According to vdW-DF-cx, monoclinic SeS (C2) (remark: doubtful: the cell and its end members may not have kept one structure) has an enthalpy of mixing ΔH_mix with respect to pure P3121 selenium and P3121 sulfur of 44.02 meV per atom.
At the r2SCAN+D3(BJ) level, monoclinic Se2S (C2) (remark: doubtful: it includes the strain energy of another functional's geometry) shows an enthalpy of mixing ΔH_mix with respect to pure P3121 selenium and P3121 sulfur of 27.46 meV per atom.